DFT results

Calculations on FeF₃ (P6₃/m) with r²SCAN+U yield an E_form of -2.56 eV atom⁻¹. As measured, FeF3 (R-3c) has a formation enthalpy of -2.708 eV/atom (298 K). Calculations on Ti₂C (R3̄m) with r²SCAN yield an E_form of -0.73 eV atom⁻¹. Calculations on Ca2PtGeP4 (P2/c) with r²SCAN yield an E_form of -0.88 eV atom⁻¹. With r²SCANh, we obtain for LiMgAlP2 (F-43m) an E_form of -0.81 eV atom⁻¹.